Calculated properties

r²SCAN+rVV10 run on a-SiCN:H with 39 at.% H (modeled as Si36N22C28H54), reaction Si-CH3 + HCl → Si-Cl + CH4 of one molecule with one Si-CH3 bond, at one 1.87 Å bond picked for a low transition state, with the attacked Si bonded to 1 N and 3 C, and the leaving C to 3 H and 1 Si at angles of 111°, 111° and 112° to the bond, before the molecule comes (remark: the glass is a bond-switching model) finished: Bader charge of the attacked Si = 2.88 e, Bader charge of the leaving C = -0.70 e
LAK with a full core hole on r²SCAN geometries run on a-InGaZnO4 (cooling rate 270 K/ps), O atom (neighbours Ga at 1.81 Å (which has 4 O), In at 2.07 Å (6 O), In at 2.26 Å (6 O)), defect-free, quenched sample 1, 1 eV broadening, energy scale calibrated to ZnO's measured peak (remark: not checked against measurements; a learned potential made the glass) finished: peak cross-section of the O K-edge absorption (1st of 2 peaks) = 1.01 Mb, peak cross-section of the O K-edge absorption (2nd of 2 peaks) = 0.77 Mb
r²SCAN+rVV10 run on AbA-BcB-AbA-stacked 3-layer MoSe2, sites lettered from the bottom, anions in capitals, doped by two symmetric gates, carriers at 300 K, atoms held fixed (remark: not checked against measurements) finished: share of the carriers on layer 1 from the bottom with 1×10¹³ electrons per cm² = 0.32, share of the carriers on layer 2 from the bottom with 1×10¹³ electrons per cm² = 0.36, share of the carriers on layer 3 from the bottom with 1×10¹³ electrons per cm² = 0.32, share of the carriers on layer 1 from the bottom with 3×10¹³ electrons per cm² = 0.35, share of the carriers on layer 2 from the bottom with 3×10¹³ electrons per cm² = 0.29, share of the carriers on layer 3 from the bottom with 3×10¹³ electrons per cm² = 0.35
r²SCAN-D4/SMD//B3LYP-D4 run on hydrolysis of the Ge–O bond in the GeO2 cluster model GeCl3-OGeH3 by H2O in aqueous solution, 3 further explicit waters, in pure water, associative path (remark: this method missed its lab check; the vibrations don't confirm a saddle) finished: Gibbs energy of the first transition state relative to the separated reactants (Ge-O forms, 25 °C) = 37.0 kJ/mol, Gibbs energy of the fourth transition state relative to the separated reactants (Ge-O breaks, 25 °C) = 36.9 kJ/mol
PBE0-D3(BJ)//ωB97X-D3(BJ) run on the gas-phase dissociative electron attachment e⁻ + TaCl(NH2) → TaCl + NH2⁻ (remark: not checked against measurements; a ground state's spin is unsure) finished: thermochemical threshold energy at 0 K = 4.11 eV
CCSD(T)//PBE0-D3(BJ) run on gas-phase reaction Cu(nacnac)(thf) → Cu(nacnac) + THF, nacnac: N,N'-dimethyl-2,4-pentanediiminato, thf: tetrahydrofuran finished: bond dissociation enthalpy at 298 K = 51.2 kJ/mol
RPBE ΔSCF on r²SCAN+rVV10 geometries run on bare Ru(0001), surface Ru atom (bonded to H and 9 Ru; level with the adsorbate-free surface's top heavy atom; one of 6 alike) beside reacted GeH4 (split into GeH (on Ru) and 3 × H (on Ru)), coverage 0.99 per nm² (remark: its lab check passed, but had no case like this; other products may be lower) finished: core-level Ru 3d5/2 binding energy (from the Fermi level, calibrated to one measured line) = 279.70 eV, core-level Ru 3d5/2 binding-energy shift (relative to the substrate's own line) = -0.29 eV
DFT-r2SCAN run on Σ83 (735)[11-2] symmetric tilt grain boundary in rock-salt TiN (remark: not checked against measurements) finished: work of separation to the crystal's plain, relaxed faces = 3.53 J/m², work of cleaving the perfect crystal on the boundary's planes = 6.07 J/m²
r²SCAN+rVV10 run on orthorhombic (oIII, Pca2_1) ZrO2 with 4.69% of its oxygen sites left vacant without charge compensation, stress-free, Zr32O61 cell, lowest unconstrained path found for polarization reversal in 32 formula units (remark: not checked against measurements; the saddle is unconfirmed; a path that begins at a vacancy wasn't tried) finished: switching barrier = 38.5 meV per formula unit
DFT-r2SCAN run on amorphous multicomponent oxide with In, Ga and Zn cations in a mole ratio of 2:1:3, In atom (neighbours O at 2.05, 2.12, 2.13, 2.17 and 2.22 Å; nearest metal Zn at 2.92 Å; 2.35 Å from the defect) at an O vacancy (charge +2; the missing O was bonded to 2 In and 1 Zn; nearest metals Zn at 2.1 Å, In at 2.2 Å, In at 2.3 Å, In at 3.3 Å and Zn at 3.5 Å) (remark: such values missed their lab check, which had only other elements; a learned potential made the glass) finished: quadrupole coupling C_Q of ¹¹⁵In = 340 MHz, field-gradient asymmetry η = 0.56
r²SCAN+rVV10 run on single Mo adatom on Cu(111) with Bi in a quarter of its top layer (remark: this method missed its lab check on metal adatoms; functionals disagree on its spin; the added element's arrangement is assumed; one such structure, met by chance) finished: adsorption energy from the free atom, once it has entered or rearranged the surface = -4.277 eV
DD-r²SCAN run on alpha-quartz SiO2 [P3221], As on Si's site next to a vacancy of O, net spin 1 μB at charge +2 and 0 μB at charge +1, in a metastable form at charge +2 finished: mass-weighted displacement ΔQ between the charge states (+2/+1) = 3.22 amu^½ Å, largest displacement of an atom between the charge states (+2/+1) = 0.32 Å
r²SCAN+rVV10 run on Hf0.5Zr0.5O2 with the monoclinic P21/c crystal structure, clamped to the polar phase's (111) plane at +1% biaxial strain, in its own lowest orientation, one quasi-random Hf16Zr16O64 cell (remark: not checked against measurements) finished: mean static permittivity (at fixed strain) = 19.7, static permittivity normal to the film (at fixed strain, with its long axis at about 55° to the film's normal, its twofold axis at about 55° to the film's normal and the normal within its obtuse angle) = 20.9, mean optical permittivity = 4.91, lowest principal static permittivity (at fixed strain) = 17.2, middle principal static permittivity (at fixed strain) = 20.4, highest principal static permittivity (at fixed strain) = 21.6
LAK run on Si on Mo's site in a stack of amorphous Al2O3 between Mo(110) electrodes, in the electrode's outer plane at interface 1, at a site bonded to 3 Al + 10 Mo, 8.9×10¹³ per cm² (remark: one site in one model; includes a wider rearrangement of the stack; not checked against measurements) finished: formation energy at the electrode's Fermi level (against Si and bcc Mo) = -0.50 eV
DFT-r2SCAN run on Σ5 (210)[001] symmetric tilt CSL boundary in L1₂ Al3Sc with Sc substituted by Zn, one solute atom per 1.12 nm² (remark: not checked against measurements) finished: Rice-Wang change in the work of separation per solute atom (negative if embrittling) (solute at its most stable site on either fracture surface) = -0.05 eV, change in the work of separation per area (solute at its most stable site on either fracture surface) = -0.01 J/m², free-surface segregation energy from a substitutional site in bulk Al3Sc (negative if bound) (solute at its most stable site on either fracture surface) = -1.04 eV
r²SCAN+rVV10 run on N2 adsorbed on bare Si(100), with buckled dimers (p(2×2)), coverage 0.85 per nm², intact finished: deformation energy of the surface = 0.10 eV, deformation energy of the adsorbate = 0.01 eV, interaction energy of the deformed adsorbate and surface = -0.33 eV, nonlocal dispersion term of the adsorption energy = -0.11 eV, zero-point energy change on adsorption = 0.05 eV, highest harmonic wavenumber of the adsorbate = 2229 cm-1
rev-vdW-DF2 run on H adatom on the bare β-Mo2N(001) surface, coverage 0.69 per nm² (remark: the surface is metastable, as it has a lower form) finished: shortest bond from adsorbate H to surface Mo = 2.12 Å
HSE06+rVV10 on r²SCAN+rVV10 geometries run on one Ni atom on free-standing monolayer h-BN with a single B vacancy, at 4% biaxial tension (remark: the same calculation in r2SCAN+rVV10 missed its lab check) finished: binding energy (at its deepest site, against the free atom, positive if bound) = 7.60 eV, energy relative to the free atom (at the transition state for passing through) = -7.44 eV, energy relative to an adatom on the pristine sheet (at its deepest site) = -7.15 eV, energy relative to an adatom on the pristine sheet (at the transition state for passing through) = -6.99 eV
r²SCAN-D4/SMD//B3LYP-D4 run on breaking of the In-N bond in a cluster model of InN, In(OH)2(H2O)-NHIn(OH)2(H2O), on reaction with HF in the aqueous phase, 3 further explicit waters, etchant at 1 mol/L, a path on which the metal first binds the new group (remark: this method missed its lab check; the metal has fewer neighbors than in many solids, so may react far more easily than its film; the metal may hold too few waters; ωB97M-V's barriers on metals are below measured ones; forms with a further bridge, which can be much lower, were left out) finished: Gibbs energy barrier at 25 °C (largest rise from the reactants or any minimum reached first) = 73.1 kJ/mol, log10 of the Eyring rate per bond in s⁻¹ (25 °C, 1 mol/L of etchant) = 0.0
r²SCAN+rVV10 run on β-Si3N4(0001) with 6.0 NH2/nm² and 6.0 NH/nm², band of the scissor of NH2 bonded to Si (2 modes per cell) at the reacting site before the step N-H* + SiH3(NiPr2) → N-SiH3* + HNiPr2, 1.5 nm² cell (remark: such values missed their lab check in r2SCAN+rVV10) finished: harmonic wavenumber (intensity-weighted mean) = 1528 cm-1, harmonic wavenumber with D in place of H = 1144 cm-1
DFT-PBEsol run on interstitial O in an amorphous SiO2 stack with Mo(110) electrodes on both sides and 1.8 extra O per nm², 1.2 Å from the electrode's outer plane at interface 1, 8.9×10¹³ per cm² (remark: one site in one model; not checked against measurements) finished: formation energy at the electrode's Fermi level (against O2 molecules) = -4.09 eV
B3LYP-D4/C-PCM run on the second transition state in the aqueous cleavage of the Si-H bond of Si(SiH3)(CH3)(OH)-H (a cluster model of silicon with carbon) by HF, 3 further explicit waters, etchant at 1 mol/L, associative path; at this point: Si-H breaks and H transfer finished: Si-H distance (bond to the leaving group) = 1.742 Å, magnitude of the imaginary frequency = 906 cm-1
LAK + Boltzmann transport with a constant mean free path run on L11 PtCu [R-3m, No. 166], r2SCAN structure (remark: not checked against measurements) finished: transverse orbital magnetoresistance Δρ/ρ (averaged over three axes, with field times mean free path at 100 T nm) = 0.60 %, transverse orbital magnetoresistance Δρ/ρ (averaged over three axes, with field times mean free path at 1000 T nm) = 19 %, longitudinal orbital magnetoresistance Δρ/ρ (averaged over three axes, with field times mean free path at 100 T nm) = 0.085 %, longitudinal orbital magnetoresistance Δρ/ρ (averaged over three axes, with field times mean free path at 1000 T nm) = 3.1 %
r²SCAN+rVV10 run on short-circuited LaNiO3/KNbO3/LaNiO3 (001) capacitor with a tetragonal P4mm film and LaO-terminated electrodes, 17 cation planes thick, ending in NbO2, cubic perovskite LaNiO3 strained to fit the film, abrupt single-domain model, at the interface that the polarization points toward (remark: not checked against measurements) finished: areal density of contacts from the film's Nb to the electrode's O = 6.3 per nm², shortest length of contacts from the film's Nb to the electrode's O = 1.99 Å, mean length of contacts from the film's Nb to the electrode's O = 1.99 Å, areal density of contacts from the film's O to the electrode's La = 25.4 per nm², shortest length of contacts from the film's O to the electrode's La = 2.87 Å, mean length of contacts from the film's O to the electrode's La = 2.87 Å